Calculated properties

Within SevenNet-0 (machine-learned potential), TiWMoNi (F-43m) is found to have a lowest Γ-point phonon frequency excluding acoustic modes (imaginary reported as negative) of 131.6 1/cm.
CuAl<sub>5</sub> (P2/m) was studied in EAM (force field), where its lowest Γ-point phonon frequency excluding acoustic modes (imaginary reported as negative) equals 129.9 1/cm.
Within SevenNet-l3i5 (machine-learned potential), Co<sub>2</sub>Ag<sub>2</sub>Al<sub>3</sub> (Cm) is found to have a lowest Γ-point phonon frequency excluding acoustic modes (imaginary reported as negative) of 69.98 1/cm.
TiWC (P3m1) was studied in PET-OMAD-S (machine-learned potential), where its lowest Γ-point phonon frequency excluding acoustic modes (imaginary reported as negative) equals 177.0 1/cm.
Within PET-OMat-S (machine-learned potential), Ir2Co3 (Immm) is found to have a lowest Γ-point phonon frequency excluding acoustic modes (imaginary reported as negative) of 115.3 1/cm.
Within SevenNet-0 (machine-learned potential), CoNiB (Fmmm) is found to have a lowest Γ-point phonon frequency excluding acoustic modes (imaginary reported as negative) of -195.1 1/cm.
Within DFT (PBEsol), ordered PtIn<sub>1.5</sub>Al<sub>0.5</sub> (Cmmm) is found to have a lowest Γ-point phonon frequency excluding acoustic modes (imaginary reported as negative) of 47.78 1/cm.
ordered GaTe<sub>0.5</sub>Se<sub>0.5</sub> (P3m1) was studied in PBE+D3(BJ), where its lowest Γ-point phonon frequency excluding acoustic modes (imaginary reported as negative) equals 19.98 1/cm.